{"compound": "tetragonal PdSc2O4", "space_group": "I4/mmm", "system": "gap: HSE06", "method": "an index that was given by hand", "remark": "with an index that was given by hand", "reticle-induced offset in best focus between two pitches [nm]": 17.4, "absorber thickness for OD = 3 at λ = 193 nm [nm]": 70, "dense-line contrast of the mask [%]": 99.8, "n (film, λ = 193 nm)": 5.90, "imaginary refractive index k of the film at 193 nm": 1.28}
{"compound": "orthorhombic ErFeIr", "space_group": "Imma", "system": "gap: HSE06", "method": "an index that was given by hand", "remark": "with an index that was given by hand", "reticle-induced offset in best focus between two pitches [nm]": 5.9, "absorber thickness for OD = 3 at λ = 193 nm [nm]": 54, "dense-line contrast of the mask [%]": 98.4, "n (film, λ = 193 nm)": 2.46, "imaginary refractive index k of the film at 193 nm": 1.90}
{"compound": "HfSiAs", "space_group": "P4/nmm", "system": "gap: HSE06", "method": "Meep, on r2SCAN", "reticle-induced offset in best focus between two pitches [nm]": 8.8, "dense-line contrast of the mask [%]": 91.5}
{"compound": "cubic Fe3NiN", "space_group": "Pm-3m", "system": "gap: HSE06", "method": "Meep, on r2SCAN", "reticle-induced offset in best focus between two pitches [nm]": 6.3, "dense-line contrast of the mask [%]": 96.2}
{"compound": "rhombohedral Hf2AsTe2", "space_group": "R-3m", "system": "gap: HSE06", "method": "Meep, on PBEsol", "reticle-induced offset in best focus between two pitches [nm]": 7.0, "dense-line contrast of the mask [%]": 94.0}
{"compound": "tetragonal PrNi2Sn2", "space_group": "I4/mmm", "system": "gap: HSE06", "method": "Meep, on r2SCAN+rVV10", "reticle-induced offset in best focus between two pitches [nm]": 8.8, "dense-line contrast of the mask [%]": 92.4}
{"compound": "monoclinic MnCo3Ga4", "space_group": "Cm", "system": "gap: HSE06", "method": "Meep, on r2SCAN", "reticle-induced offset in best focus between two pitches [nm]": 8.1, "dense-line contrast of the mask [%]": 92.5}
{"compound": "monoclinic Tl5Hg2Te5", "space_group": "C2/m", "system": "gap: HSE06", "method": "Meep, on r2SCAN+rVV10", "reticle-induced offset in best focus between two pitches [nm]": 14.0, "dense-line contrast of the mask [%]": 93.6}
{"compound": "BaCu8P4", "space_group": "I4/m", "system": "gap: HSE06", "method": "Meep, on r2SCAN", "reticle-induced offset in best focus between two pitches [nm]": 5.9, "dense-line contrast of the mask [%]": 97.1}
{"compound": "cubic U3Ni3Sn4", "space_group": "I-43d", "system": "gap: HSE06", "method": "Meep, on r2SCAN", "reticle-induced offset in best focus between two pitches [nm]": 8.7, "dense-line contrast of the mask [%]": 93.5}
{"compound": "rhombohedral As3Te2", "space_group": "R-3m", "system": "gap: HSE06", "method": "Meep, on r2SCAN+rVV10", "reticle-induced offset in best focus between two pitches [nm]": 15.7, "dense-line contrast of the mask [%]": 93.8}
{"compound": "YZrN2", "space_group": "R-3m", "system": "gap: HSE06", "method": "an index that was given by hand", "remark": "with an index that was given by hand", "reticle-induced offset in best focus between two pitches [nm]": 10.4, "absorber thickness for OD = 3 at λ = 193 nm [nm]": 77, "dense-line contrast of the mask [%]": 99.8, "n (film, λ = 193 nm)": 4.10, "imaginary refractive index k of the film at 193 nm": 1.25}
{"compound": "ZrCu4Ag", "space_group": "F-43m", "system": "gap: HSE06", "method": "Meep, on r2SCAN", "reticle-induced offset in best focus between two pitches [nm]": 12.7, "dense-line contrast of the mask [%]": 93.4}
{"compound": "α-Ta2C", "space_group": "P-3m1", "system": "gap: HSE06", "method": "Meep, on r2SCAN", "reticle-induced offset in best focus between two pitches [nm]": 5.6, "dense-line contrast of the mask [%]": 96.1}
{"compound": "orthorhombic LaIrIn2", "space_group": "Cmcm", "system": "gap: HSE06", "method": "Meep, on r2SCAN", "reticle-induced offset in best focus between two pitches [nm]": 9.3, "dense-line contrast of the mask [%]": 93.5}
{"compound": "tetragonal YAgIn2", "space_group": "I4/mmm", "system": "gap: HSE06", "method": "Meep, on r2SCAN", "reticle-induced offset in best focus between two pitches [nm]": 14.6, "dense-line contrast of the mask [%]": 93.2}
{"compound": "Y4AsTe3", "space_group": "Cmmm", "system": "gap: HSE06", "method": "Meep, on PBEsol", "reticle-induced offset in best focus between two pitches [nm]": 7.8, "dense-line contrast of the mask [%]": 93.8}
{"compound": "rhombohedral As8S3", "space_group": "R-3m", "system": "gap: HSE06", "method": "Meep, on r2SCAN+D4", "reticle-induced offset in best focus between two pitches [nm]": 13.9, "dense-line contrast of the mask [%]": 92.2}
{"compound": "orthorhombic Sc4GeTe3", "space_group": "Cmmm", "system": "gap: HSE06", "method": "Meep, on r2SCAN+rVV10", "reticle-induced offset in best focus between two pitches [nm]": 5.7, "dense-line contrast of the mask [%]": 97.3}
{"compound": "Ba3Ir", "space_group": "Pnma", "system": "gap: HSE06", "method": "Meep, on r2SCAN", "reticle-induced offset in best focus between two pitches [nm]": 17.1, "dense-line contrast of the mask [%]": 95.9}
{"compound": "rhombohedral Ta2MnAl3", "space_group": "R-3m", "system": "gap: HSE06", "method": "Meep, on r2SCAN", "reticle-induced offset in best focus between two pitches [nm]": 5.5, "dense-line contrast of the mask [%]": 97.8}